When the (122) face of Hf5ScSi4 (Amm2, no. 38) is calculated with r²SCAN, the surface formation energy is 2.00 J/m^2.